When AlGa2In3N6 (space group P1, no. 1) is calculated with LDA (remark: doubtful: it includes the strain energy of another functional's geometry), the energy of mixing from AlIn5N6 and AlGa5N6 in the P31m structure is 11.70 meV/atom.